Computed values

We ran hybrid DFT (HSE06) on CaLaHfB₃N₆ (space group P-1, No. 2) and found that its calculated lowest direct bandgap is 3.70 eV.